Calculations on a substitutional Ni impurity at the Ru site (NiRu) in TaRuCu<sub>2</sub> (I4/mmm, tetragonal) (on 1 of 9 sublattice sites) with r2SCAN+rVV10 yield a D(E) averaged from about 0.4 eV below to about 0.4 eV above E<sub>F</sub> of 0.360 states/eV per atom.